First-principles data

AsB₃P₂ (Pmm2), pressurized to 16 GPa
functional: DFT (PBEsol)
lowest zone-center optical phonon frequency (negative if imaginary): 146.2 cm⁻¹

OTi₆ (P3̄1c), biaxial ε_∥ = -2%, (0001) plane
functional: DFT (r2SCAN)
theoretical band gap: 0.00 eV

ordered Ba₀.₇₅Sr₀.₂₅Po (Pm3̄m)
functional: DFT (PBEsol)
cell volume per atom: 43.0 Å^3/atom

CuLa₃Se₇Ti (P6₃)
functional: PET-OMat-S (machine-learned potential)
incompressibility: 50 GPa

Si₁₀TaTi₂V₂ (I4/mmm)
functional: MACE-MPA-0 (machine-learned potential)
incompressibility: 170 GPa

AlCFe₂Ni (P4/mmm)
functional: DFT (PBEsol)
lattice parameter a: 3.706 Å
length of lattice vector c: 3.735 Å
theoretical density: 6.779 g cm⁻³
average nearest-neighbor distance: 2.009 Å

ordered Fe₃Sn₀.₅Si₀.₅ (P4/mmm), spin-unpolarized
functional: DFT (PBEsol)
lattice parameter a: 3.645 Å
theoretical density: 8.922 g cm⁻³
average nearest-neighbor distance: 2.428 Å

Al₂Mg₂O₅ (P6₃/mmc)
functional: TASK
directional harmonic mean hole mass ⟨1/m_h*⟩⁻¹: 2.509 m₀
optical transition energy (median): 14.80 eV